DFT results

Calculations on the reaction Al(N(CH3)2)2Cl* → Al(N(CH3)2)Cl* + N(CH3)2* on Al/Sc-terminated Al3Sc(111) with rev-vdW-DF2 (remark: this method puts whole depositions too far uphill) yield a surface reaction energy ΔE, each adsorbate in its own cell of 0.17 eV.

With r2SCAN+rVV10//rev-vdW-DF2, we obtain for the splitting of adsorbed MoOI into adsorbed MoI and one oxygen adatom on the silicon-terminated (10-11) plane of hexagonal MoSi2 (remark: this method puts whole depositions too far uphill) a surface reaction energy ΔE, each adsorbate in its own cell of -0.10 eV.